Computed values

Al5Rh6Mn (010) [Cmmm], 6.3 Å thin film by r2SCAN meta-GGA -> E_surf 2.2 J m⁻²
Sn4SbAs3S2Te8 [Cm] by HSE06 hybrid DFT -> calculated bandgap energy 0.4 eV